Simulation summary

gas-phase reaction SiF2(CH3)2 → SiF2CH3 + CH3; r²SCAN-D4//PBE0-D3(BJ); enthalpy of reaction at 298 K 380.7 kJ/mol